DFT results

compound  method  remark  E_th (thermochemical, 0 K) [eV]
gas-phase EI fragmentation pathway As(SH)3 + e⁻ → [As(SH)2]⁺ + SH + 2e⁻  PBE0-D3(BJ)//ωB97X-D3(BJ)  not checked against measurements  9.88
dissociative electron attachment to gas-phase TaCl2 yielding TaCl⁻ + Cl  ωB97M-V//ωB97X-D3(BJ)  not checked against measurements; includes a large, rough spin-orbit shift; a ground state's spin is unsure  3.79
gas-phase dissociative ionization e⁻ + B(iPr)Cl2 → B(iPr)Cl + Cl⁺ + 2 e⁻  CCSD(T)//ωB97X-D3(BJ)  not checked against measurements  18.10
process InBrI(g) + e⁻ → InBr(g) + I⁺(g) + 2e⁻  CCSD(T)//ωB97X-D3(BJ)  not checked against measurements  11.05